DFT results

Compound & Symmetry & System & Method & Remark & Result & lab value \\
\hline
Al₃As₂Sb & No. 8 & - & SevenNet-l3i5 (machine-learned potential) & - & G_H 26.42 GPa; Hill-averaged Young's modulus 69.09 GPa; Voigt-Reuss-Hill Poisson ratio ν_VRH 0.308; empirical Vickers hardness estimate 3.989 GPa; v_L (polycrystal) 5.040 km/s; transverse elastic wave velocity in the polycrystal 2.656 km/s & - \\
TiB₁₂C₂ & No. 166 & - & PET-OMAD-S (machine-learned potential) & - & G_H 160.6 GPa; Hill-averaged Young's modulus 383.4 GPa; C11 448.5 GPa; C12 151.4 GPa; C13 48.99 GPa; C33 486.0 GPa & - \\
Li2La & Fd-3m & - & SevenNet-l3i5 (machine-learned potential) & - & G_H 3.39 GPa; Hill-averaged Young's modulus 9.70 GPa; C11 32.45 GPa; C12 19.42 GPa; C44 2.12 GPa & - \\
ordered Sn₀.₂Si₀.₃Ge₀.₅ & No. 160 & - & GFN1-xTB (tight binding) & - & G_H 30.20 GPa; Hill-averaged Young's modulus 78.95 GPa; C11 112.0 GPa; C12 47.78 GPa; C13 42.15 GPa; C33 126.2 GPa & - \\
Mn₂GaAlGe₂ & No. 99 & - & MACE-MPA-0 (machine-learned potential) & - & G_H 52.26 GPa; Hill-averaged Young's modulus 133.5 GPa; C11 156.0 GPa; C12 49.12 GPa; C13 70.14 GPa; C33 233.9 GPa & - \\
AuGaSe₂ & No. 156 & - & SevenNet-l3i5 (machine-learned potential) & - & G_H 7.07 GPa; Hill-averaged Young's modulus 20.17 GPa; C11 51.67 GPa; C12 39.06 GPa; C13 41.15 GPa; C33 82.04 GPa & - \\
ordered Mo₀.₅W₀.₅S₂ & No. 187 & - & rVV10 & - & G_H 37.36 GPa; Hill-averaged Young's modulus 92.47 GPa; C11 216.4 GPa; C12 54.11 GPa; C13 12.93 GPa & - \\
ordered Ge₀.₅Si₀.₅O₂ & No. 65 & - & rigid-ion Morse (force field) & - & G_H 150.4 GPa; Hill-averaged Young's modulus 385.7 GPa; Voigt-Reuss-Hill Poisson ratio ν_VRH 0.282; v_L (polycrystal) 9.816 km/s; transverse elastic wave velocity in the polycrystal 5.409 km/s; elastic Debye temperature θ_D 867.1 K & - \\
SrCaAsCl & No. 47 & - & PET-OMat-S (machine-learned potential) & - & G_H 24.30 GPa; Hill-averaged Young's modulus 59.44 GPa; Voigt-Reuss-Hill Poisson ratio ν_VRH 0.223; v_L (polycrystal) 4.471 km/s; transverse elastic wave velocity in the polycrystal 2.670 km/s; elastic Debye temperature θ_D 286.4 K & - \\
CdHg2Te3 & Imm2 & - & MACE-MPA-0 (machine-learned potential) & - & G_H 13.62 GPa; Hill-averaged Young's modulus 36.26 GPa; Voigt-Reuss-Hill Poisson ratio ν_VRH 0.331; v_L (polycrystal) 2.834 km/s; transverse elastic wave velocity in the polycrystal 1.424 km/s; elastic Debye temperature θ_D 142.8 K & - \\
ZnAuAg₂ & No. 25 & - & PET-OMat-S (machine-learned potential) & - & G_H 22.43 GPa; Hill-averaged Young's modulus 62.58 GPa; Voigt-Reuss-Hill Poisson ratio ν_VRH 0.395; v_L (polycrystal) 3.340 km/s; transverse elastic wave velocity in the polycrystal 1.391 km/s; elastic Debye temperature θ_D 181.8 K & - \\
Hg₂ZnTe₃ & No. 5 & - & DFT-PBE & - & G_H 10.74 GPa; Hill-averaged Young's modulus 26.47 GPa; Voigt-Reuss-Hill Poisson ratio ν_VRH 0.232; v_L (polycrystal) 2.040 km/s; transverse elastic wave velocity in the polycrystal 1.206 km/s & - \\
SrAg₄CdO₄ & No. 5 & - & MACE-MPA-0 (machine-learned potential) & - & G_H 7.81 GPa; Hill-averaged Young's modulus 21.70 GPa; Voigt-Reuss-Hill Poisson ratio ν_VRH 0.390; v_L (polycrystal) 2.682 km/s; transverse elastic wave velocity in the polycrystal 1.139 km/s; elastic Debye temperature θ_D 143.2 K & - \\
Li₂TaNbO₆ & No. 148 & - & MACE-MPA-0 (machine-learned potential) & - & G_H 95.43 GPa; Hill-averaged Young's modulus 233.7 GPa; C11 266.2 GPa; C12 56.12 GPa; C13 94.57 GPa; C33 250.2 GPa & - \\
InScSe₃ & No. 194 & - & DFT-PBE & - & G_H 13.36 GPa; Hill-averaged Young's modulus 37.06 GPa; C11 74.24 GPa; C12 65.79 GPa; C13 25.99 GPa; C33 106.0 GPa & - \\
ordered Ta₀.₅Nb₀.₅Bi & No. 44 & - & DFT (LDA) & doubtful & G_H 45.90 GPa; Hill-averaged Young's modulus 123.5 GPa; Voigt-Reuss-Hill Poisson ratio ν_VRH 0.345; v_L (polycrystal) 3.873 km/s; transverse elastic wave velocity in the polycrystal 1.885 km/s; elastic Debye temperature θ_D 224.2 K & - \\
Ti₃SnC₄ & No. 215 & - & PET-OMat-S (machine-learned potential) & - & G_H 41.42 GPa; Hill-averaged Young's modulus 113.4 GPa; C11 184.7 GPa; C12 123.5 GPa; C44 50.68 GPa & - \\
Pb₇S₄Se₃ & No. 166 & - & DFT-PBE & - & G_H 30.03 GPa; Hill-averaged Young's modulus 75.19 GPa; C11 88.26 GPa; C12 26.20 GPa; C13 37.12 GPa & - \\
Co₃IrSiGe & No. 6 & - & SevenNet-0 (machine-learned potential) & - & G_H 34.96 GPa; Hill-averaged Young's modulus 98.05 GPa & - \\
Cr3AlN & Pm-3m & on the lattice of Cr3GaN & MACE-MPA-0 (machine-learned potential) & - & G_H 76.14 GPa; Hill-averaged Young's modulus 206.2 GPa; C11 397.3 GPa; C12 154.8 GPa; C44 55.25 GPa; Voigt-Reuss-Hill Poisson ratio ν_VRH 0.354 & - \\
MgLiSn & F-43m & - & PET-OMat-S (machine-learned potential) & - & G_H 12.08 GPa; Hill-averaged Young's modulus 33.15 GPa; C11 60.18 GPa; C12 34.94 GPa; C44 11.73 GPa; Voigt-Reuss-Hill Poisson ratio ν_VRH 0.372 & - \\
ZnSnS₂ & No. 166 & - & WC & - & G_H 29.09 GPa; Hill-averaged Young's modulus 77.75 GPa; C11 108.5 GPa; C12 60.70 GPa; C13 64.70 GPa; C33 117.0 GPa & - \\
IrPt₂Te₆ & No. 12 & - & PET-OMAD-S (machine-learned potential) & - & G_H 25.60 GPa; Hill-averaged Young's modulus 67.92 GPa & - \\
Na4AuBiS4 & C2/m & - & PET-MAD-S 1.6 (machine-learned potential) & - & G_H 9.67 GPa; Hill-averaged Young's modulus 26.36 GPa & - \\
BaCdBiF & P4/nmm & - & PET-MAD-S 1.6 (machine-learned potential) & doubtful: the cell is unstable against strain in DFT & G_H 17.50 GPa; Hill-averaged Young's modulus 45.16 GPa; C11 77.87 GPa; C12 14.08 GPa; C13 28.34 GPa; C33 37.80 GPa & - \\
CoFeNi & No. 156 & - & EAM (force field) & - & G_H 55.82 GPa; Hill-averaged Young's modulus 149.6 GPa; C11 274.1 GPa; C12 114.7 GPa; C13 82.63 GPa; C33 298.0 GPa & CoFeNi (fcc, Fm-3m): shear modulus 62.1 GPa, Young's modulus 162.3 GPa (tensile test) \\
Cd₃Zn₄O₇ & No. 44 & - & SevenNet-0 (machine-learned potential) & - & G_H 28.95 GPa; Hill-averaged Young's modulus 80.08 GPa; Voigt-Reuss-Hill Poisson ratio ν_VRH 0.383; v_L (polycrystal) 5.080 km/s; transverse elastic wave velocity in the polycrystal 2.211 km/s; elastic Debye temperature θ_D 306.8 K & - \\
RuCoAl₂ & No. 225 & - & MACE-MPA-0 (machine-learned potential) & - & G_H 124.3 GPa; Hill-averaged Young's modulus 309.6 GPa; C11 351.0 GPa; C12 128.3 GPa; C44 133.8 GPa; Voigt-Reuss-Hill Poisson ratio ν_VRH 0.245 & - \\
full-Heusler AlTaFe₂ & No. 225 & - & SevenNet-l3i5 (machine-learned potential) & - & G_H 73.42 GPa; Hill-averaged Young's modulus 201.2 GPa; C11 327.3 GPa; C12 224.9 GPa; C44 93.50 GPa; Voigt-Reuss-Hill Poisson ratio ν_VRH 0.370 & - \\
LiBiCr4O8 & I-4m2 & - & SevenNet-l3i5 (machine-learned potential) & doubtful & G_H 30.67 GPa; Hill-averaged Young's modulus 85.26 GPa; Voigt-Reuss-Hill Poisson ratio ν_VRH 0.390; v_L (polycrystal) 5.546 km/s; transverse elastic wave velocity in the polycrystal 2.357 km/s; elastic Debye temperature θ_D 347.9 K & - \\
Mo₄SSe₃Te₄ & No. 156 & - & PET-OMat-S+D3(BJ) (machine-learned potential) & - & G_H 32.66 GPa; Hill-averaged Young's modulus 81.39 GPa; C11 151.1 GPa; C12 48.21 GPa; C13 16.48 GPa; C33 66.61 GPa & - \\
KBa₄P₃O & No. 140 & - & SevenNet-0 (machine-learned potential) & - & G_H 13.20 GPa; Hill-averaged Young's modulus 34.24 GPa; C11 54.57 GPa; C12 16.50 GPa; C13 15.51 GPa; C33 49.28 GPa & - \\